## Zr5NbC6 (C2/m), nitrogen substitutional on carbon (N_{C}) (site 2 of 2), 1 in 18
r2SCAN+D3(BJ) results
ΔE_sub: -1.99 eV

## Pd3Se(100) surface (Cmcm), 11.5 Å film
HSE06 results
remark: doubtful: it includes the strain energy of another functional's geometry
surface formation energy: 1.22 J/m2

## Nb4VC2N3 (P3m1), neutral niobium vacancy (Vac_{Nb}) (site 4 of 4), 40-atom cell, from the pure elements
PBEsol results
E_form: 4.21 eV

## ordered Cs2MgSn0.5Si0.5 (Amm2)
HSE06 results
mean Sn–neighbor distance (2 nearest neighbors): 2.797 Å

## MgIrZn (Imma)
r2SCAN+D3(BJ) results
electronic density of states near the Fermi level (within about 0.4 eV): 0.518 states/eV per atom

## lithia(100) surface (P4_2/mnm), 10.7 Å film
LDA results
EA: 1.29 eV

## FeCo4Ni2 (Cm)
r2SCAN results
electronic density of states near the Fermi level (within about 0.4 eV): 0.922 states/eV per atom
spin polarisation of the electronic states near the Fermi level: -70.71 %
largest local magnetic moment (spin contribution): 2.761 Bohr magnetons

## La3Cu4Al4 (I-42m), Zn substituting for Cu, 1 in 12
HSE06 results
ΔE_sub: -0.14 eV

## PtPdNi2Si3Ge (Pm)
PBEsol results
electronic density of states near the Fermi level (within about 0.4 eV): 0.303 states/eV per atom
energy of mixing ΔE_mix (reference states: PtPdNi2Ge4 and PtPdNi2Si4, both in space group Pm): 1.255 meV/atom

## Nb2WTiSi4 (Pmm2), molybdenum substitutional on tungsten (Mo_{W}), 1 in 4
HSE06 results
ΔE_sub: -0.42 eV

## CoPt2 (I4/mmm), (110) surface, 3.8 Å film
PBEsol results
net spin moment: 0.95 μB/atom

## Sr3Ga2As4 (C2/m), cadmium substitutional on gallium (Cd_{Ga}), 1 in 6
SG4 results
ΔE_sub: 0.27 eV

## GaAl2P3(10-10) surface (P31m), 11.6 Å film
HSE06 results
theoretical electronic band gap: 2.43 eV

## ordered Al0.5Ga0.5SF (Pm)
rVV10 results
directionally averaged hole effective mass (harmonic mean): 1.858 m0
energy of mixing ΔE_mix (reference states: GaSF and AlSF, both in space group P3m1): 1.042 meV/atom

## Hf5TaC6, (010) film, about 15 Å thick ({110} on the underlying cubic axes), with Ge for the outermost C
PBEsol results
theoretical electronic band gap: 0.00 eV

## SnGeBi2Se5 (Cm)
rSCAN results
remark: doubtful: it includes the strain energy of another functional's geometry
formation energy per atom: -0.34 eV/atom

## ordered Hf0.2Zr0.8Zn(110) surface (P4/mmm), 4.6 Å film
PBEsol results
remark: doubtful: this method may have relaxed the cell to another structure than the given one
surface formation energy: 1.92 J/m2

## PbGeTeO6 (P312)
HISS+SOC results
theoretical minimum direct energy gap: 4.533 eV
directionally averaged hole effective mass (harmonic mean): 0.594 m0

## ruthenium diselenide (C2/m), nanosheet, 1 layer
r2SCAN+D3(BJ) results
EA: 4.39 eV

## Ba3AsPS8 (P3m1)
LDA results
electron band mass: 0.33 m0

## MgCo2BiO6 (R3), neutral cobalt vacancy (V_{Co}) (site 1 of 2), 40-atom cell
PBEsol+U results
electronic density of states near the Fermi level (within about 0.4 eV): 0.165 states/eV per atom

## GaAl4P4Sb (C2)
M08-SO results
theoretical electronic band gap: 2.95 eV

## Au2Zn2In (I4/mmm), neutral In vacancy, 25-atom cell
r2SCAN results
electronic density of states near the Fermi level (within about 0.4 eV): 0.293 states/eV per atom

## Hf3Ge2 (P4/mbm), Bi substituting for Hf (4-fold site), 1 in 18
BLYP results
remark: doubtful: it includes the strain energy of another functional's geometry
ΔE_sub: 2.93 eV

## zinc aluminum selenide (P-42m), neutral selenium self-interstitial (Se_{i}), 56-atom cell
r2SCAN results
largest atomic shift in the host crystal: 1.017 Å

## Y6NiBr10 (P-1)
r2SCAN results
formation energy per atom: -1.94 eV/atom

## RbKOsO2F4 (Cm)
rSCAN results
theoretical electronic band gap: 1.71 eV

## ordered Cd0.4Hg0.2Zn0.4S (Cm), neutral mercury-on-zinc antisite defect (Hg_{Zn}) (site 2 of 2), 30-atom cell
r2SCAN results
average outward breathing displacement of the defect's nearest neighbours: 0.190 Å
largest atomic shift in the host crystal: 0.198 Å

## Ti3Fe2Ga (P4/mmm)
PBEsol results
frequency of the lowest Γ-point optical mode (negative values denote imaginary frequencies): 96.62 1/cm

## Re2WNi12 (I4/m)
r2SCAN-L results
electronic density of states near the Fermi level (within about 0.4 eV): 0.940 states/eV per atom

## wurtzite-stannite Cu2HgSiS4, niobium substitutional on silicon (Nb_{Si}), 1 in 4
LC-ωPBE results
M_tot per cell: 1 Bohr magnetons
largest local magnetic moment (spin contribution): 0.659 Bohr magnetons

## TlKS (Pnma)
r2SCAN results
formation energy per atom: -0.88 eV/atom